{"compound": "H-transfer step from adsorbed CH3NH to the Ru(0001) surface, CH3NH* → CH2NH* + H*", "method": "harmonic transition-state theory on rev-vdW-DF2", "remark": "this method missed its lab check on barriers", "log10 of the forward rate constant in s⁻¹ (200 °C)": 8.7, "log10 of the forward rate constant in s⁻¹ (300 °C)": 9.4, "log10 of the forward rate constant in s⁻¹ (400 °C)": 9.9, "log10 of the backward rate constant in s⁻¹ (300 °C, per site at unit coverages)": 6.6}
{"compound": "Br-transfer step from adsorbed MoOBr4 to the Mo(321) surface, MoOBr4* → MoOBr3* + Br*", "method": "harmonic transition-state theory on r²SCAN+rVV10//rev-vdW-DF2", "remark": "the same calculation in rev-vdW-DF2 missed its lab check on barriers", "log10 of the forward rate constant in s⁻¹ (200 °C)": 11.9, "log10 of the forward rate constant in s⁻¹ (300 °C)": 12.0, "log10 of the forward rate constant in s⁻¹ (400 °C)": 12.0, "log10 of the backward rate constant in s⁻¹ (300 °C, per site at unit coverages)": -11.0, "log10 of the reaction probability per collision from the gas (300 °C)": 0.0}